Calculated properties

crystal & space group & system & theory & remark & result \\
\hline
FeNi$_{12}$Pt$_3$ & P4/mmm & - & MACE-MPA-0 (machine-learned potential) & - & lowest optical phonon frequency at Γ (imaginary shown as negative) 66.66 1/cm \\
C$_6$H$_9$N$_3$S$_2$ & P2$_1$ & (001)-plane biaxial strain: +2.4% & r²SCAN+D3(BJ) & - & m$_e$* 2.91 m_e \\
Ge$_6$Se$_5$Te & C2/m & pressure: 4 GPa & BEEF-vdW & doubtful: the gap is so narrow that the bands may be crossed or inverted & theoretical lowest direct bandgap 0.075 eV \\
HgS$_7$Zn$_6$ & R3m & - & PET-OMat-S+D3(BJ) (machine-learned potential) & - & lowest optical phonon frequency at Γ (imaginary shown as negative) 24.64 1/cm \\
Ba$_2$Ca$_2$Sb$_2$Se & I4/mmm & - & TASK & - & m$_e$* 0.33 m_e \\
W2Au & C2/m & - & DFT-PBEsol & - & Debye temperature from elastic constants 270.2 K \\
FeCoNi2 & Pmm2 & +2.25% shear strain between [001] and [100] & DFT-PBEsol & - & mean NN distance 2.427 angstrom; shortest Co–X distance (X in the first shell) 2.419 angstrom; d$_{max}$ from Co to its first coordination shell 2.497 angstrom \\
HfS$_3$SnTe & - & freestanding sheet & hybrid DFT (HSE06) & doubtful & work function Φ 5.64 eV \\